Computed values

At the r²SCANh level, Ca4SiTe2 (I-42d) shows a calculated smallest valence-to-conduction band separation at the same k-point of 1.90 eV, a calculated band gap with SOC of 1.73 eV, a theoretical density of 3.60 g/cm³ and an energy above the lowest-energy combination of other phases of 62 meV/atom.
At the HSE06 level, BiSbSe2S2 (Cmc2_1) shows a calculated smallest valence-to-conduction band separation at the same k-point of 1.46 eV.